Simulation summary

| Crystal | Case | Functional | Remark | IR intensity per cell with the field normal to the surface [km/mol] |
|---|---|---|---|---|
| amorphous SiO2 with 4.1 OH/nm² | band of the bend of OH bonded to Si (mixed with the Si-O stretch of OH bonded to Si; one mode per cell) at the reacting site before the step O-H* + O-Hf(NEtMe)3* → (O)2Hf(NEtMe)2* + HNEtMe (earlier: Hf(NEtMe)4 binds at O-H and loses NEtMe as HNEtMe), computational cell 1.5 nm² in area | r2SCAN+rVV10 | not checked against measurements; one small patch, and a learned potential made the glass | 0.1 |
| β-Si3N4(10-10) surface terminated with 4.5 NH2 and 4.5 NH per nm² | band of the symmetric N-H stretch of weakly hydrogen-bonded NH2 bonded to Si (one mode per cell) at the reacting site after the step N-H* + Hf(NMe2)4 → N-Hf(NMe2)3* + HNMe2, computational cell 1.3 nm² in area | PBEsol | not checked against measurements; the product may have lower forms | 2.4 |
| OH-modified Si(111) with one Si–OH bond at every surface Si atom | band of the O-H stretch of OH bonded to Si (5 modes per cell) at the reacting site before the step O-H* + MoO2Cl2 → O-MoO2Cl* + HCl, computational cell 1.2 nm² in area | PBEsol | not checked against measurements; an idealized termination | 73 |
| hydroxylated α-Al2O3(0001), with 15.3 bridging OH per nm² | band of the bend of OH bonded to two Al (the 3rd highest in wavenumber of 3 such; 2 modes per cell) at the reacting site after the step O-H* + SiPh(OMe)3 → O-SiPh(OMe)2* + MeOH, 1.4 nm² cell | rev-vdW-DF2 | not checked against measurements; the product may have lower forms | 8.2 |